Within ωB97M-V//r2SCAN+rVV10, WCl6 on Si(100)-(2×1) with each dimer atom capped by a single Cl (molecularly adsorbed at 0.85 per nm²) (remark: not checked against measurements) is found to have an electronic adsorption energy ΔE_ads, exothermic negative of -0.40 eV.
Within r²SCAN, an Ru(0001)/a-TaN/Ru(0001) sandwich with a roughly 5 Å melt-quenched TaN layer between hcp Ru electrodes (average over 3 small realizations, bottom layer first, close-packed rows parallel) (remark: this method missed its lab check; a learned potential made the glass) is found to have a rigid work of separation at the weakest rigid cut of 4.41 J/m² and a relaxed W_sep at the weakest rigid cut of 2.04 J/m².
Within transition-state theory on rev-vdW-DF2//r2SCAN+rVV10, the reaction aniline → C6H6N* + H* (by C-H scission) on pristine Ru(0001) (surface cell area 1.01 nm², p = 10 Pa) (remark: this method missed its lab check on sticking probabilities) is found to have a log10 of the forward rate constant from the adsorbed state (s⁻¹) at 250 °C of 5.7.
the gas-phase reaction e + RuOF2 → RuF2 + O⁺ + 2e was studied in r2SCAN-D4//ωB97X-D3(BJ) (remark: not checked against measurements), where its thermochemical threshold at 0 K equals 18.15 eV.
Within r2SCAN+rVV10//rev-vdW-DF2, dissociation of adsorbed SiI3CH2CHCH2 into adsorbed SiI2CH2CHCH2 and an adsorbed I atom on Si-terminated IrSi(011) (axes b < a < c) (remark: the same calculation in rev-vdW-DF2 missed its lab check) is found to have a forward activation barrier from the adsorbed reactant of 0.75 eV and a saddle-point energy with respect to the gaseous reactant of -1.20 eV.
the first transition state in the aqueous cleavage of the Si-F bond of Si(OSiH3)3-F (a cluster model of fluorinated SiO2) by water (helped by NH3) (3 further explicit waters, etchant at 1 mol/L, associative path; at this point: Si-O forms) was studied in ωB97M-V/SMD//B3LYP-D4, where its WBI of the Si–F bond to the leaving group equals 0.56, its IAO atomic charge at the Si centre equals 1.95 e, its net atomic charge of the leaving F from IAO population analysis equals -0.61 e and its Si-O Wiberg bond order (forming bond) equals 0.21.
Within r2SCAN+rVV10, scandium and niobium co-doped tetragonal-phase ZrO2 (P42/nmc), at 12.5% and 12.5% of cation sites, respectively (relaxed lattice parameters and positions (zero stress), one Zr24Sc4Nb4O64 SQS, no configurational averaging) is found to have an effective number of nearest neighbors of O of 3.1 and a mean O bond length of 2.121 Å.
surface decomposition of CH3* to CH2* + H* on the Si termination of TiSi2(111) in the C54 phase was studied in harmonic transition-state theory on optB88-vdW//rev-vdW-DF2 (remark: the same calculation in rev-vdW-DF2 missed its lab check on barriers), where its log10(kf/s⁻¹) at 200 °C equals 4.3, its log10(kf/s⁻¹) at 300 °C equals 5.7, its log10(kf/s⁻¹) at 400 °C equals 6.8 and its log10(k_rev/s⁻¹) at 300 °C, per site at unit coverages equals 8.5.
Within DD-r2SCAN, Zn on In's site in InGaZnO4 in P2/m (with its cations ordered, on the In site with 6 O neighbours at a mean 2.19 Å, net spin 1 μB at charge 0 and 0 μB at charge -1, in a metastable form at charge -1) (remark: such values missed their lab check) is found to have a free-to-bound emission linewidth at 0 K (electron capture in charge state 0) of 0.50 eV.
the gas-phase reaction InH2Cl → InH2 + Cl was studied in a collision-limit estimate on CCSD(T)//PBE0-D3(BJ) (remark: not checked against measurements), where its upper bound on log10(k∞/s⁻¹) at 200 °C equals -28.5, its upper bound on log10(k∞/s⁻¹) at 300 °C equals -20.7 and its upper bound on log10(k∞/s⁻¹) at 400 °C equals -15.3.
The initial uptake of tricarbonyl(trimethylenemethane)ruthenium after the inhibitor acetylacetone (enol) (100 Pa; a full layer wherever it stays) on bare Co(0001) versus amorphous SiO2 with 4.1 OH per nm² (precursor at 10 Pa) was studied in transition-state theory on r2SCAN+rVV10 (no better than guessing on published processes) (remark: this method missed its lab check on sticking probabilities; first steps on ideal surfaces, not a film's selectivity; one patch of a glass that a learned potential made; the limits are for a further step that takes 1 s or no time; the reference surface relaxed to a lower form; the slab has a lower form; this approach missed its lab check on selectivity; uptake on Co(0001) is rough), where its lower limit of log10 of the uptake-rate ratio Co(0001)/SiO2 at 250 °C equals -10.1, its lower limit of log10 of the uptake-rate ratio Co(0001)/SiO2 at 350 °C equals -9.8, its upper limit of the common logarithm of the uptake rate on Co(0001) divided by that on SiO2, 250 °C equals -8.6 and its upper limit of the common logarithm of the uptake rate on Co(0001) divided by that on SiO2, 350 °C equals -4.8.
Within scalar-relativistic ωB97M-V, an isolated pair of neutral Cr and Hf atoms (lowest electronic state found, relative to the separate atoms) (remark: not checked against measurements; lacks spin-orbit coupling, which matters here) is found to have an interaction potential at an internuclear distance of 1.6 Å of 4.659 eV, an interaction potential at an internuclear distance of 1.8 Å of 1.084 eV and an interaction potential at an internuclear distance of 2 Å of 0.086 eV.
vapor-phase SiH2Cl2 addition to MoO2I2 producing MoO(SiH2ClO)ClI2 was studied in ωB97X-D3(BJ), where its Hirshfeld partial charge on the Mo atom of the first reactant equals 0.75 e, its length of the reacting Si–Cl bond in the second reactant equals 2.04 Å, its Mayer's bond order for the reacting silicon-chlorine bond in the second-listed reactant equals 1.18 and its Hirshfeld charge of the silicon atom in the second reactant equals 0.35 e.
the gas-phase dissociative electron attachment e⁻ + InH2(NMe2) → InH2 + NMe2⁻ was studied in B2GP-PLYP-D3(BJ)//ωB97X-D3(BJ) (remark: not checked against measurements), where its thermochemical threshold at 0 K equals 2.32 eV.
Within HSE06 on r2SCAN geometries, a Ga atom (bonded to 4 O; 3.97 Å from the defect) at an O vacancy holding one H (charge +1; as H on metal; the missing O was bonded to 2 In, 1 Ga and 1 Zn; nearest metals In at 2.1 Å, Zn at 2.2 Å, In at 2.2 Å, Ga at 2.5 Å and Zn at 3.0 Å) in amorphous indium gallium zinc oxide with an atomic ratio of In:Ga:Zn = 2:1:1 (remark: such values missed their lab check; a learned potential made the glass; the sign means little, as η is near 1) is found to have a ⁷¹Ga NMR quadrupolar coupling parameter C_Q of 20.7 MHz.
F at the Σ11 (113)[1-10] symmetric tilt grain boundary of fcc Cu (Γ = 1/0.85 atoms/nm²) was studied in PBEsol (remark: only its sign in r2SCAN was checked against measurements), where its Rice-Wang change in work of separation per solute atom, solute at its most stable site on either fracture surface (negative if embrittling) equals -2.44 eV.
The removal of one surface atom as Mo(g) on Mo(110) + 10.7 S/nm² (adsorbed on the bare surface) (0.84 nm² surface cell) was studied in RPBE//r2SCAN+rVV10 (remark: not checked against measurements; an upper bound), where its lowest-energy removal cost among the sites examined, any ligands taken off the surface equals 5.31 eV.
Within ωB97X-D3(BJ), gaseous TaCl4(NMe2)⁺ (doublet, cation of: tetrachloro(dimethylamido)tantalum) is found to have a zero-point energy of 2.354 eV.
Within HSE06, substitutional antimony on the aluminum site in YAG (Al5Y3O12) in Ia-3d, #230 (substitutional site 16a, coordination number 6 with O ligands, mean bond length at the site 1.92 Å) (remark: a further charge may be stable) is found to have a highest stable defect charge state of 2 e and a lower limit of the stable charge states of 0.00 e.
A vacancy–vacancy defect pair (V_C–V_Si) in 4H-SiC in P63mc, #186 (4H polytype, charge +1, spin 3/2, on the hexagonal site of C and the hexagonal site of Si, about C3v symmetry, nucleus: C with 4 Si at 1.88 to 1.89 Å, 2.91 Å from the atom with the most spin, mean of 6 alike) was studied in DD-PBE0 on HSE06 geometries (remark: a state with opposed spins is lower; not HSE06's ground state), where its ¹³C Fermi contact term a equals 6.36 MHz, its ¹³C anisotropic hyperfine parameter b (A∥ = a + 2b) equals 1.68 MHz and its Voronoi spin population of the atom equals 0.045 electrons.
Within HSE06 (relaxed in HSE06), a single O2 molecule in an interstitial position in amorphous 2:1 In-Zn oxide (void-adjacent site where it sits as triplet O2 in charge state 0, one O not bonded to any metal, the other bonded to In at 2.56 Å) (remark: a learned potential made the glass; not checked against measurements, and a related check on crystals missed; one site in one model) is found to have an Ec − ε(0/−2) of 0.36 eV, an Ec − ε(0/−1) of 0.21 eV and an Ec − ε(−1/−2) of 0.52 eV.
the dissociation of gaseous VCl into V and Cl atoms was studied in B2GP-PLYP-D3(BJ)//ωB97X-D3(BJ) (remark: not checked against measurements; a ground state's spin is unsure), where its BDE at 0 K equals 4.18 eV.
HF adsorbed on Ir(211) already carrying 12.8 F adatoms per square nanometre (surface cell area 1.09 nm²) was studied in RPBE//rev-vdW-DF2 (remark: the same calculation in rev-vdW-DF2 missed its lab check on clean surfaces; the layer rearranges into a higher form than its reference, and a lower one may exist; an adsorbed state may be short-lived), where its adsorbate binding energy (negative = attractive) equals 0.33 eV.
A Cl atom (in Cl3Hf; bonded to Hf; accepting an H bond from N; one of 3 alike) of the adsorbed product of the step N-H* + HfCl4 → N-HfCl3* + HCl on GaN(10-10) fully covered with Ga-NH2 and N-H groups (one NH2 per top Ga, one H per top N) (θ = 1.01 nm⁻²) was studied in HSE06 ΔSCF on r2SCAN+rVV10 geometries (remark: its lab check passed, but had no case like this; the product may have lower forms), where its EB(Cl 2p3/2) (adsorbate-free surface E_vac = 0, calibrated to one experimental line) equals 202.77 eV.
Within r²SCAN, polar orthorhombic HfO2 with Sn substituting for 12.5% of the cations (σ = 0, one Hf28Sn4O64 SQS supercell, coherent polarization reversal with polar/spacer layer exchange) (remark: the same calculation in r2SCAN+rVV10 missed its lab check; real films switch at far lower fields) is found to have an intrinsic coercive field from the maximum slope of the switching path, forward of 17.3 MV/cm and a theoretical intrinsic coercivity from the steepest slope of the polarization-reversal path, backward of 18.8 MV/cm.
An oxygen–vacancy defect pair (O_As–V_Ga) in GaAs (charge 0, spin 1, about Cs symmetry, nucleus: As with 4 Ga at 2.45 to 2.48 Å, 4.13 Å from the atom with the most spin, mean of 2 alike) was studied in PBEsol on HSE06 geometries (remark: the isotropic part lacks core polarization; in a test radical the isotropic part was over 25% off the all-electron value), where its isotropic hyperfine coupling to arsenic-75 equals 10.4 MHz and its b(⁷⁵As) (anisotropic hf term, A∥ = a + 2b) equals 6.31 MHz.
Within ωB97M-V//ωB97X-D3(BJ), the gas-phase dissociative electron attachment e⁻ + NEtMe → NEt⁻ + CH3 (parent molecule: ethylmethylaminyl radical) (remark: not checked against measurements) is found to have a thermochemical threshold at 0 K of 2.93 eV.
RuO4 adsorbed on a full inhibitor layer of HCOOH (bound by HCOOH + OH* → CHO2* + H2O; 4.1 per nm²) on amorphous SiO2 with 4.1 OH per nm² (1.45 nm² cell) was studied in transition-state theory on r2SCAN+rVV10 (remark: not checked against measurements; one patch of a glass that a learned potential made; the slab has a lower form; with estimated vibrations), where its Arrhenius desorption activation energy of the intact molecule at 250 °C equals 0.62 eV, its log10 of the prefactor of molecular desorption in s⁻¹ at 250 °C equals 15.4, its common logarithm of k_des in s⁻¹ for the molecularly adsorbed species leaving intact at 150 °C equals 8.0, its common logarithm of k_des in s⁻¹ for the molecularly adsorbed species leaving intact at 250 °C equals 9.5 and its common logarithm of k_des in s⁻¹ for the molecularly adsorbed species leaving intact at 350 °C equals 10.4.
Within r2SCAN-D4/SMD//B3LYP-D4 with 12 explicit outer waters, [V(H2O)6]³⁺(aq) ⇌ [V(OH)(H2O)5]²⁺(aq) + H⁺(aq) (remark: the same calculation in ωB97M-V/SMD missed its lab check; the method's mean absolute error on like measurements is 2.6 log units) is found to have an acidity constant pK_a at 25 °C of 1.0.
the transfer of one CH3N(CH2)CH2CH2N(CH3)CH3 ligand from adsorbed Ni(CH3N(CH2)CH2CH2N(CH3)CH3)Cl2 onto the Al/Ni-terminated NiAl(110) surface to leave adsorbed NiCl2 was studied in rev-vdW-DF2 (remark: the barrier may be far too high, as the path may not begin at the reactant's lowest pose), where its Ni-N separation at the saddle point for the dissociating bond equals 3.24 Å, its ν_imag of the transition state (magnitude, slab frozen) equals 48 1/cm, its net Bader charge of the adsorbate at the transition state equals -1.98 e and its zero-point energy correction to the forward activation energy equals -0.03 eV.
N on C's site at the coherent twin boundary on (111) in C in Fd-3m (charge 0, with its carrier, as in a heavily doped crystal) was studied in r²SCAN, where its QTAIM charge of N in the site adjacent to the fault plane equals -1.01 e, its distance between nitrogen and its closest atom, for N on the site nearest the fault plane equals 1.473 Å, its net atomic charge of N from Bader analysis, far from the fault equals -1.01 e, its nearest-neighbor distance of N far from the fault equals 1.472 Å and its relaxation volume Ω_rel in the bulk-like region distant from the fault equals 1.6 Å^3.
An O atom (bonded to 1 In and 3 Zn; 3.49 Å from the defect) at interstitial H (charge +1; as a hydroxyl; nearest metals Zn at 2.5 Å, Zn at 2.6 Å, In at 2.6 Å, In at 2.6 Å and Zn at 2.8 Å) in amorphous In-Zn-O with In:Zn = 1:2 was studied in r²SCAN (remark: not checked against measurements; a learned potential made the glass; without the cell's charged background, about 0.2 eV higher per unit of positive charge; with the core hole its sign may differ), where its initial-state contribution to the O 1s binding energy shift from the average over O atoms in the defect-free film equals 0.17 eV and its O 1s BE shift (initial state only, same atom, defective minus pristine) equals 0.09 eV.